DFT results

compound; symmetry; system; functional; result; experiment
trigonal Te; -; +3% uniaxial strain parallel to [1-100]; PBE+D3; minimum optical phonon frequency ω_min at the Γ point (imaginary modes negative) 80.24 cm^-1; -
Fe2CoPd; #47; -; EAM (force field); minimum optical phonon frequency ω_min at the Γ point (imaginary modes negative) 109.4 cm^-1; -
B1 MgS; -; +2% biaxial strain parallel to (001), zero out-of-plane strain; PBEsol; "minimum optical phonon frequency ω_min at the Γ point (imaginary modes negative) 199.1 cm^-1; orientationally averaged electronic relative permittivity ε_r,∞ 5.538; zero-frequency electronic refractive index (directional average) 2.353; Δn (n_e − n_o) -0.011"; "unstrained MgS (halite structure, Fm-3m): refractive index = 2.27 (at 589 nm); unstrained MgS (rock-salt, Fm-3m): electronic permittivity = 5.11"
SnSi2C3; P3m1; -3% biaxial strain in the (0001) plane, other dimensions held; PBE; minimum optical phonon frequency ω_min at the Γ point (imaginary modes negative) 117.5 cm^-1; -
Pb2SnSe3; #71; -; r²SCAN; minimum optical phonon frequency ω_min at the Γ point (imaginary modes negative) -62.57 cm^-1; -
Zn3PAs; #67; -; MACE-MPA-0 (machine-learned potential); minimum optical phonon frequency ω_min at the Γ point (imaginary modes negative) -66.76 cm^-1; -
Al4P2AsSb; #111; -3.6% uniaxial strain parallel to [110]; PBE; minimum optical phonon frequency ω_min at the Γ point (imaginary modes negative) 84.40 cm^-1; -
Y2ScGaN4; #166; -; PET-OMAD-S (machine-learned potential); minimum optical phonon frequency ω_min at the Γ point (imaginary modes negative) 75.35 cm^-1; -